Within GGA-PBEsol, a neutral yttrium monovacancy (V_{Y}) (site 1 of 2) in yttrium scandium indium nitride Y3Sc2In3N8 (C2/m, No. 12) (calculated in a cell of 32 atoms) (remark: doubtful: the moment doesn't fit the electron count, so bands are partly filled on this k-mesh) is found to have a calculated largest spacing between adjacent energy levels near the Fermi level of 1.721 eV and a calculated energy gap between occupied and unoccupied states of 0.000 eV.